| Compound | System | Theory | Remark | Thermochemical threshold at 0 K [eV] |
|---|---|---|---|---|
| the gas-phase dissociative electron attachment e⁻ + SiCl3(OPh) → SiCl2(OPh) + Cl⁻ | - | PBE0-D3(BJ)//ωB97X-D3(BJ) | not checked against measurements | 1.17 |
| gas-phase dissociative attachment (e + VO(NH2)3 → NH2⁻ + VO(NH2)2) | - | CCSD(T)//ωB97X-D3(BJ) | not checked against measurements; some of this molecule's thresholds have a large triples correction | 2.59 |
| gas-phase ion-pair formation e⁻ + IrCp(NMe3) → IrCp⁻ + NMe3⁺ + e⁻ | - | PBE0-D3(BJ)//ωB97X-D3(BJ) | not checked against measurements | 8.21 |
| electron-attachment-induced cleavage of vapor-phase SOF4 into neutral SF4 and the atomic oxygen anion | - | CCSD(T)//ωB97X-D3(BJ) | not checked against measurements | 2.30 |
| gas-phase dissociative electron attachment e⁻ + SiMe(NC4H8) → Si(NC4H8) + CH3⁻ | ligand: pyrrolidino | B2GP-PLYP-D3(BJ)//ωB97X-D3(BJ) | not checked against measurements | 3.05 |
| dissociative ionization of gaseous Ge(OH) to Ge + OH⁺ + 2 e⁻ by electron impact | - | CCSD(T)//ωB97X-D3(BJ) | not checked against measurements; an atom's spin-orbit lowering may be too small | 17.13 |
| the gas-phase dissociative electron attachment e⁻ + ZnCl(NSi2H6) → ZnCl + NSi2H6⁻ | - | ωB97M-V//ωB97X-D3(BJ) | not checked against measurements | 0.89 |
| gas-phase dissociative electron attachment e⁻ + Si(OH)(OEt) → Si(OH)⁻ + OEt | - | B2GP-PLYP-D3(BJ)//ωB97X-D3(BJ) | not checked against measurements; a structure keeps a stray imaginary mode | 4.46 |